Calculated properties

Within r2SCAN+D3(BJ)-ATM, MgBi2O4 [C2/m] is found to have an average electronic part of the relative permittivity of 4.923 and a n∞ (orientational average) of 2.219.

K2NbO3F [I4mm] was studied in r2SCAN+D3(BJ)-ATM, where its average electronic part of the relative permittivity equals 3.451, its n∞ (orientational average) equals 1.858 and its refractive index difference ne − no equals -0.314.

Within DFT-PBEsol, In2Al3P4As [Imm2] is found to have an average electronic part of the relative permittivity of 9.652 and a n∞ (orientational average) of 3.107.

ordered PbSe1.5S0.5 [Pm] was studied in DFT-PBEsol (remark: doubtful), where its average electronic part of the relative permittivity equals 14.25 and its n∞ (orientational average) equals 3.775.

Na2LiPO4 [I-42m] was studied in r2SCAN+D3(BJ)-ATM, where its average electronic part of the relative permittivity equals 2.266, its n∞ (orientational average) equals 1.505 and its refractive index difference ne − no equals -0.007.

K2Ag2Cd2Se3S [P1] was studied in DFT-PBEsol, where its average electronic part of the relative permittivity equals 5.502 and its n∞ (orientational average) equals 2.346.

In2GaAl2N5 [R3m] (-1% uniaxial strain along [1-100]) was studied in DFT-PBEsol (remark: doubtful), where its average electronic part of the relative permittivity equals 6.463 and its n∞ (orientational average) equals 2.542.

Within r2SCAN+D3(BJ)-ATM, Ga2O3 [Pbcn] (under biaxial strain of +2% in the (100) plane) is found to have an average electronic part of the relative permittivity of 4.275 and a n∞ (orientational average) of 2.068. Measurements on unstrained Ga2O3 (C2/m) find an electronic permittivity of 3.61 and a refractive index of 1.93.

tetragonal CaWO4 (uniaxial strain ∥ [001]: -1%) was studied in r2SCAN+D3(BJ), where its average electronic part of the relative permittivity equals 3.623, its n∞ (orientational average) equals 1.903 and its refractive index difference ne − no equals 0.010. Experimentally, unstrained CaWO4 (scheelite, I41/a) has an electronic permittivity of 3.75 (along c) and a size of the birefringence of 0.016 (at 589 nm, natural). Experimentally, unstrained CaWO4 (tetragonal, I41/a) has a refractive index of 1.92 (anisotropic).

Na4Ca4AsP3 [P-43m] was studied in DFT-PBEsol, where its average electronic part of the relative permittivity equals 6.194, its n∞ (orientational average) equals 2.489 and its refractive index difference ne − no equals 0.000.

Within DFT-r2SCAN, LuGaAl2Se6 [R3m] (remark: doubtful) is found to have an average electronic part of the relative permittivity of 6.215 and a n∞ (orientational average) of 2.493.

scheelite-type LuVO4 [I41/a] was studied in r2SCAN+D3(BJ)-ATM, where its average electronic part of the relative permittivity equals 4.863, its n∞ (orientational average) equals 2.205 and its refractive index difference ne − no equals -0.115.

Within DFT-PBEsol, Na2LiNb3O6 [Cm] is found to have an average electronic part of the relative permittivity of 8.045 and a n∞ (orientational average) of 2.836.

Within DFT-r2SCAN, Ba3In2As4 [C2/c] (remark: doubtful) is found to have an average electronic part of the relative permittivity of 9.351 and a n∞ (orientational average) of 3.058.

MgB2GeO6 [R-3] was studied in HLE16, where its average electronic part of the relative permittivity equals 2.934, its n∞ (orientational average) equals 1.713 and its refractive index difference ne − no equals -0.148.

Sc2SiGeO7 [Cm] (under biaxial strain of -0.75% in the (001) plane) was studied in AK13, where its average electronic part of the relative permittivity equals 3.365 and its n∞ (orientational average) equals 1.835.